Calculated properties

Hf₃V₂N₅ (Immm), on the lattice of Hf3Zr2N5 | DFT (LDA) | mean density of states in a window of roughly ±0.2 eV centred on E_F: 0.676 states/eV per atom